Simulation summary

Calculations on the reaction 3 IrCp(CO)2(g) + 5/2 SiH2Cl2(g) → Ir3Si(s) + 3 CpH(g) + 3/2 SiCl2(g) + 6 CO(g) + 2 HCl(g) with ωB97M(2) with measured sublimation enthalpies and rev-vdW-DF2's formation energy of the solid (remark: the same calculation in ωB97M-V missed its lab check) yield a 298 K reaction enthalpy of 6.94 eV.
Calculations on a freestanding nanowire (growth direction [10-10], diameter 0.44 nm) of hexagonal MoP [P-6m2, hexagonal] (6 atoms per repeat, as Mo3P3) with PBEsol on rescaled r2SCAN geometries (remark: not checked against measurements; partly reconstructed from the ideal cut) yield an energy per atom relative to the bulk crystal at 0 K of 1.922 eV per atom and an excess energy normalized by the nominal surface area at 0 K of 2.40 J/m2.
Calculations on H diffusing interstitially in hexagonal Os [P6_3/mmc, hexagonal] (no tunneling, in the fastest direction, along [001], under 1 bar of H2, as if the solution stayed dilute and no compound formed) with RPBE + harmonic transition-state theory on rescaled r2SCAN geometries and vibrations (remark: the same calculation in r2SCAN missed its lab check on activation energies) yield a common logarithm of the permeability coefficient in atoms per metre per second at 100 °C of -1.2, a common logarithm of the permeability coefficient in atoms per metre per second at 400 °C of 7.9 and a common logarithm of the permeability coefficient in atoms per metre per second at 800 °C of 12.1.
Calculations on the reaction Pt(MeCp)Me3 → C9H15Pt* + H* (dissociative adsorption) on clean Ir(111) (1.02 nm² cell) with r2SCAN+rVV10 (remark: this method missed its lab check on barriers) yield a surface reaction barrier from the adsorbed reactant, E_act of 0.53 eV, a saddle-point energy relative to the separated reactants of -0.80 eV, a reverse barrier of 1.03 eV and an overall activation energy, largest rise from any state to a later one of 0.53 eV.